First-principles data

Task: estimate the r2SCAN result for O at the Σ7 [-111] symmetric tilt boundary with a (321) boundary plane in bcc Mo (most stable interstitial site, one solute atom per 0.93 nm²) (remark: this method missed its lab check).
Answer: ΔE_seg from a bulk Mo interstitial site (negative = attractive) -2.42 eV

Task: estimate the r2SCAN result for a Zn atom (bonded to 5 O; 2.63 Å from the defect) at interstitial H (charge +1; as a hydroxyl; nearest metals Zn at 2.6 Å, Zn at 2.6 Å, In at 2.6 Å, Zn at 2.8 Å and Zn at 2.8 Å) in amorphous InGaZnO_x (In/Ga/Zn molar ratio 5/1/6) (remark: not checked against measurements; a learned potential made the glass; includes a lasting rearrangement of the glass; without the cell's charged background, about 0.2 eV higher per unit of positive charge; with the core hole its sign may differ).
Answer: Zn 1s binding energy shift in the initial-state approximation, relative to the Zn mean in the pristine film -0.01 eV and Zn 1s binding energy shift without final-state effects, relative to the same atom in the absence of the defect 0.07 eV